formula, space group, theory, result
Ta3RuAl2C, Fd-3m, DFT (r2SCAN), tantalum 5d density of states at the Fermi energy per eV per tantalum atom 0.39; ruthenium 4d density of states at the Fermi energy per eV per ruthenium atom 0.48; aluminum 3p density of states at the Fermi energy per eV per aluminum atom 0.10; carbon 2p density of states at the Fermi energy per eV per carbon atom 0.041
SrY₄Se₅, C2/m, r2SCAN+rVV10, reflection dip wavelength λ_dip 420 nm; dip reflectance 6 %
NdIrIn2, Cmcm, DFT (r2SCAN), volume-normalized absorption cross section of a small nanosphere in water (400–700 nm) 13 μm²/μm³; volume-normalized absorption cross section of a small nanosphere in water (700–1350 nm) 6.0 μm²/μm³
Ag₃PaF₈, I4/mmm, DFT (r2SCAN), calculated minimum direct band gap with spin-orbit coupling 2.14 eV